Computed values

1. Si(111), with one H on each top Si atom, surface Si atom (bonded to 2 Si, and to 2 O and Ru of the adsorbate; 0.1 Å above the adsorbate-free surface's top heavy atom; one of 2 alike) beside reacted RuO4 (split into Ru (on Si), 2 × OH (with H from the slab, on Si) and 2 × O (on Si)), coverage 0.87 per nm²: r2SCAN+rVV10 (remark: other products may be lower) r(Si-Si) 2.27 Å, shortest surface–adsorbate Si–O distance 1.69 Å, d_max(Si–O) to the adsorbate 1.72 Å, substrate–adsorbate bond distance d(Si–Ru) 2.39 Å